{"compound": "MgP2Si", "space_group": "Pna21", "system": "at 300 K", "method": "DFT-r2SCAN", "phonon thermal conductivity (κph) [W/m·K]": 22, "κ_lat without phonon-isotope scattering [W/m·K]": 22, "lattice thermal conductivity of a polycrystal with 100 nm grains [W/m·K]": 8.9, "lattice component of thermal diffusivity [mm²/s]": 13, "isochoric volumetric heat capacity [MJ/(m³ K)]": 1.64, "Cv-weighted anharmonic phonon linewidth as % of frequency": 0.62}
{"compound": "Fe13Ge3", "space_group": "Pm-3m", "system": "at 600 K", "method": "DFT-r2SCAN", "remark": "metallic, and in good metals electrons carry most of the heat; by PBEsol, their part is 24 W/(m K) at 300 K; the lattice part leaves out scattering by electrons, so may be too high", "phonon thermal conductivity (κph) [W/m·K]": 3.8, "κ_lat without phonon-isotope scattering [W/m·K]": 3.8, "lattice thermal conductivity of a polycrystal with 100 nm grains [W/m·K]": 3.6, "lattice component of thermal diffusivity [mm²/s]": 1.1, "isochoric volumetric heat capacity [MJ/(m³ K)]": 3.37, "Cv-weighted anharmonic phonon linewidth as % of frequency": 3.6}